With r²SCAN ΔSCF on r²SCAN+rVV10 geometries, we obtain for a surface Ru atom (bonded to H, O and 9 Ru; 1.1 Å below the adsorbate-free surface's top heavy atom) beside the adsorbed product of the step RuCp2 → C10H9Ru* + H* (RuCp2 dissociates at a C-H bond of a ring) on Ru(0001)-p(2×2)-O (θ = 1/4, hcp sites) (coverage 0.99 per nm²) (remark: its lab check passed, but had no case like this; the product may have lower forms) a Ru 3d5/2 binding energy (referenced to the Fermi level, calibrated to one measured line) of 279.98 eV, a Ru 3d5/2 binding energy shift relative to the substrate peak of -0.02 eV, an initial-state contribution to the Ru 3d5/2 core-level shift relative to the substrate peak of 0.07 eV and a final-state contribution to the Ru 3d5/2 core-level shift relative to the substrate peak of -0.09 eV.